{"formula": "ZrV5N6", "sg": "P-3m1", "case": "on the lattice of ZrTi5N6", "xc": "GGA-PBEsol", "DOS within ~0.4 eV of E_F [states/eV per atom]": 0.857}
{"formula": "K2VBr3F", "sg": "Immm", "case": "on the lattice of K2VCl3F", "xc": "GGA-PBEsol", "softest optical mode frequency at q = 0 (negative if unstable) [cm⁻¹]": -43.77}